rev-vdW-DF2 gives the activated complex for hydrogen diffusion into the silicon-terminated (021) face of ZrSi<sub>2</sub> (axes c < a < b, 1.6 H atoms/nm², between its most stable site on the surface and that up to 2.58 Å deep) a lower frequency of the two H modes orthogonal to the reaction coordinate in a rigid host of 1246 cm^-1 and a H vib. freq. (fixed host, higher of 2 modes ⊥ to path) of 1421 cm^-1.